Simulation summary

- a shorted capacitor of polar (Pca21) ZrO2 (111) between Ru(0001) electrodes, 6 cation planes thick, hcp Ru strained to fit the film, abrupt single-domain model, polarization counted from cubic fluorite, with 1 O added for each outermost cation at its top interface: LDA on r2SCAN+rVV10 geometries (remark: not checked against measurements; such voltages were far off in lab checks, mostly with the wrong sign) top-minus-bottom electron barrier asymmetry at D = 0, expressed as a voltage 0.45 V
- polar Pca2_1 Hf₀.₅Zr₀.₅O₂(001) slab between the Ti faces of two TiN(111) electrodes shorted together, 8 cation planes thick, ordered alloy, rock-salt TiN strained to fit the film, abrupt single-domain model, polarization counted from cubic fluorite, with Y in place of all the outermost cations and 1/2 O removed for each outermost cation at its top interface: LDA on r2SCAN+rVV10 geometries (remark: not checked against measurements; such voltages were far off in lab checks, mostly with the wrong sign) top-minus-bottom electron barrier asymmetry at D = 0, expressed as a voltage 0.65 V
- a shorted capacitor of polar (Pca21) HfO2 (111) between Ru(0001) electrodes, 6 cation planes thick, hcp Ru strained to fit the film, abrupt single-domain model, polarization counted from cubic fluorite, with 1/2 O removed and 1/2 N added for each outermost cation at its top interface: RPBE on r2SCAN+rVV10 geometries (remark: not checked against measurements; such voltages were far off in lab checks, mostly with the wrong sign) top-minus-bottom electron barrier asymmetry at D = 0, expressed as a voltage -0.19 V
- a shorted capacitor of polar (Pca21) Hf0.5Zr0.5O2 (001) between W(110) electrodes, 8 cation planes thick, ordered alloy, bcc W strained to fit the film, abrupt single-domain model, polarization counted from cubic fluorite, with 1/2 O added and 1/2 H added for each outermost cation at its top interface: r2SCAN+rVV10 (remark: not checked against measurements; such voltages were far off in lab checks, mostly with the wrong sign) top-minus-bottom electron barrier asymmetry at D = 0, expressed as a voltage -0.11 V
- a shorted capacitor of polar (Pca21) ZrO2 (001) between Mo(110) electrodes, 8 cation planes thick, bcc Mo strained to fit the film, abrupt single-domain model, polarization counted from cubic fluorite, with 1/2 O removed and 1/2 F added for each outermost cation at its top interface: r2SCAN+rVV10 (remark: not checked against measurements; such voltages were far off in lab checks, mostly with the wrong sign) top-minus-bottom electron barrier asymmetry at D = 0, expressed as a voltage 0.06 V